DFT results

bare (10-10) face of ruthenium, HfCl4 adsorbed on a full inhibitor layer of (dimethylamino)trimethylsilane (bound by SiMe3(NMe2) → SiC5H14N* + ½ H2; 2.2 per nm²), less one molecule per cell,, 0.92 nm² cell
functional: r2SCAN+rVV10
remark: r2SCAN+rVV10's magnetism here may be an artefact
shortest adsorbate–surface Hf–Ru distance (Hf of the adsorbate, Ru of the surface): 2.78 angstrom
z-position of the precursor Hf relative to the top heavy atom of the undisturbed layer: -3.0 angstrom
q_Bader of the adsorbed molecule: -0.37 e

bare (111) face of copper, reaction Ru(EtCp)2 → C14H17Ru* + H* (by C-H scission; Ru(EtCp)2 = bis(ethylcyclopentadienyl)ruthenium) at a full inhibitor layer of isopropanol (bound by iPrOH → C3H7O* + ½ H2; 3.4 per nm²), less one molecule per cell,, 1.48 nm² cell, gas at 10 Pa
functional: transition-state theory on rev-vdW-DF2//r2SCAN+rVV10
remark: not checked against measurements; the inhibitors move aside, over an unknown barrier; with estimated vibrations
Arrhenius parameter Ea for the rate constant from the adsorbed state at 250 °C: 1.27 eV
lg(k/s⁻¹) for the reaction starting from the adsorbed state, 250 °C: 1.6
log10 of the back-reaction rate constant in s⁻¹ at 250 °C: 7.5
log10 of the probability of reaction per gas-surface collision at 250 °C: -9.7

amorphous HfO2 with 6.7 OH per nm², carrying the product of Ru(chd)(CO)3 → Ru(chd)(CO)2* + CO, H2 adsorbed, 1.19 nm² cell
functional: transition-state theory on optB88-vdW//r2SCAN+rVV10
remark: not checked against measurements; one patch of a glass that a learned potential made
Arrhenius E_des for intact molecular desorption at 250 °C: 0.03 eV
log10 of the molecular desorption rate constant in s⁻¹ at 150 °C: 12.7
log10 of the molecular desorption rate constant in s⁻¹ at 250 °C: 12.8
log10 of the molecular desorption rate constant in s⁻¹ at 350 °C: 12.8
log10 of the molecular desorption rate constant in s⁻¹ at 450 °C: 12.8

disordered RuO2/Ru(0001) with 3.8 OH nm⁻², a stand-in for ruthenium's native oxide, reaction [C4H11O3P]* + Ru(tmm)(CO)3 → [C4H11O3P]Ru(tmm)(CO)2* + CO (Ru(tmm)(CO)3 = tricarbonyl(trimethylenemethane)ruthenium) at a full inhibitor layer of butylphosphonic acid (bound by BuPO3H2 + OH* → PC4H10O3* + H2O; 3.8 per nm²), less one molecule per cell,, 1.57 nm² cell, gas at 10 Pa
functional: transition-state theory on optB88-vdW//r2SCAN+rVV10
remark: not checked against measurements; an unconfirmed saddle; its electronic state is in doubt; one patch of a glass that a learned potential made; the reference layer relaxed to a lower form; the separated products may be too high; with estimated vibrations
common logarithm of the net per-site reaction rate in s⁻¹ at 150 °C, competition from other reactions ignored: -13.1
common logarithm of the net per-site reaction rate in s⁻¹ at 250 °C, competition from other reactions ignored: -10.8
common logarithm of the net per-site reaction rate in s⁻¹ at 350 °C, competition from other reactions ignored: -9.2

amorphous SiO2 with 4.1 OH per nm², tris(cyclopentadienyl)lanthanum adsorbed on a full inhibitor layer of (dimethylamino)trimethylsilane (bound by SiMe3(NMe2) + H* → SiC3H9* + C2H7N; 2.8 per nm²), less one molecule per cell,, 1.45 nm² cell, gas at 10 Pa
functional: transition-state theory on r2SCAN+rVV10
remark: not checked against measurements; one patch of a glass that a learned potential made; the slab has a lower form; with estimated vibrations
log10(θ) at adsorption-desorption equilibrium for the intact molecule, 250 °C, reactions ignored: -4.8

bare W(110), reaction MoCl5 → MoCl4* + Cl* at a full inhibitor layer of imidazole (bound by imidazole → C3H3N2* + ½ H2; 6.1 per nm²), 1.48 nm² cell
functional: r2SCAN+rVV10
remark: the inhibitors move aside, over an unknown barrier
d(Mo–Cl) of the reacting pair at the TS: 2.66 angstrom
d(Cl–W) of the reacting pair at the TS: 2.95 angstrom

clean (100) surface of TiN, reaction [C6H6N]* + Ru(acac)2(CO)2 → [C6H6N]Ru(acac)2(CO)* + CO (Ru(acac)2(CO)2 = bis(acetylacetonato)dicarbonylruthenium) at a full inhibitor layer of aniline (bound by aniline → C6H6N* + ½ H2; 4.5 per nm²), less one molecule per cell,, 1.78 nm² cell
functional: r2SCAN+rVV10
remark: not checked against measurements
transition-state energy relative to the separated reactants: 1.92 eV
ΔE‡ (from the adsorbed state): 2.77 eV
reaction energy before product desorption, relative to the separated reactants: 1.25 eV
reaction energy to the fully separated products, referenced to the separated reactants: 1.37 eV

amorphous Al2O3 surface with an OH density of 7.2 nm⁻², reaction O-H* + InMe3 → O-InMe2* + CH4 (InMe3 = trimethylindium) at a full inhibitor layer of (dimethylamino)trimethylsilane (bound by SiMe3(NMe2) + H* → SiC3H9* + C2H7N; 2.7 per nm²), 1.11 nm² cell, gas at 10 Pa
functional: transition-state theory on optB88-vdW//r2SCAN+rVV10
remark: not checked against measurements; from a constrained structure, not a true saddle; one patch of a glass that a learned potential made; the slab has a lower form; with estimated vibrations
Arrhenius parameter Ea for the rate constant from the adsorbed state at 250 °C: 1.05 eV
lg(k/s⁻¹) for the reaction starting from the adsorbed state, 250 °C: 1.3
log10 of the back-reaction rate constant in s⁻¹ at 250 °C: -10.1
log10 of the probability of reaction per gas-surface collision at 250 °C: -8.2

(2×1) oxygen-covered Mo(110) surface (½ ML in threefold sites), reaction [C4H9S]* + MoO2Cl2 → Cl* + [C4H9S]MoO2Cl at a full inhibitor layer of butanethiol (bound by BuSH → C4H9S* + ½ H2; 5.0 per nm²), 1.82 nm² cell, gas at 10 Pa
functional: transition-state theory on optB88-vdW//r2SCAN+rVV10
remark: not checked against measurements; from a constrained structure, not a true saddle; the separated products may be too high; the top may be a constrained point on the way into the layer; with estimated vibrations
common logarithm of the net per-site reaction rate in s⁻¹ at 250 °C, competition from other reactions ignored: -8.6
common logarithm of the net per-site reaction rate in s⁻¹ at 400 °C, competition from other reactions ignored: -6.8
common logarithm of the net per-site reaction rate in s⁻¹ at 550 °C, competition from other reactions ignored: -5.6

hydroxylated m-ZrO2(-111) with 4.5 bridging OH/nm², reaction Ru(tmm)(CO)3 → Ru(tmm)(CO)2* + CO (Ru(tmm)(CO)3 = tricarbonyl(trimethylenemethane)ruthenium) at a full inhibitor layer of ethanol (bound by EtOH + OH* → C2H5O* + H2O; 4.5 per nm²), 1.33 nm² cell
functional: r2SCAN+rVV10
remark: not checked against measurements; a higher saddle may lie on the way; from a constrained structure, not a true saddle; the constraint may raise the top
transition-state energy relative to the separated reactants: 2.67 eV
ΔE‡ (from the adsorbed state): 3.22 eV
transition-state energy difference between the inhibited and uninhibited surfaces (inhibited − uninhibited, each at its best site): 1.97 eV

clean (110) surface of NiAl, reaction [C6H6N]* + HfCl4 → Cl* + [C6H6N]HfCl3 at a full inhibitor layer of aniline (bound by aniline → C6H6N* + ½ H2; 4.3 per nm²), less one molecule per cell,, 0.92 nm² cell, gas at 10 Pa
functional: transition-state theory on r2SCAN+rVV10
remark: not checked against measurements; with estimated vibrations
log₁₀ of the Arrhenius prefactor for desorption of the gaseous reaction product, in s⁻¹, at 250 °C: 18.6

wurtzite CoO(0001) with 5.7 bridging OH per nm² (a model of cobalt's native oxide), reaction C4H9O3P* + H* + H2O → BuPO3H2 + OH* at a full inhibitor layer of butylphosphonic acid (bound by BuPO3H2 → PC4H10O3* + H*; 2.8 per nm²), 1.40 nm² cell
functional: HSE06-D3(BJ)//r2SCAN+rVV10
remark: r2SCAN+rVV10 missed its lab check on layers' densities and losses; other bonds change too
reaction energy to the fully separated products, referenced to the separated reactants: 2.12 eV